First-principles data

Q: What does r2SCAN give for a Ga atom (with a share of the trapped electrons; neighbours O at 1.93, 1.94, 2.07 and 2.31 Å; nearest metal Ga at 2.49 Å; 4.91 Å from the defect) at an O vacancy holding one H (charge -1; as H on metal; the missing O was bonded to 2 Ga and 1 Zn; nearest metals Ga at 1.9 Å, Zn at 2.1 Å, Ga at 2.7 Å, Ga at 3.1 Å and Zn at 3.4 Å) in InGaZnO4 with an amorphous structure (remark: not checked against measurements; a learned potential made the glass; it may ionize in a larger cell; metals trap two of the electrons, and in HSE06 such forms are almost never as stable as charge +1; without the cell's charged background, about 0.2 eV higher per unit of positive charge; with the core hole its sign may differ)?
A: The initial-state Ga 1s binding-energy shift (relative to its element's mean in the defect-free film) is -0.04 eV and the initial-state Ga 1s binding-energy shift (relative to the same atom without the defect) is -0.37 eV.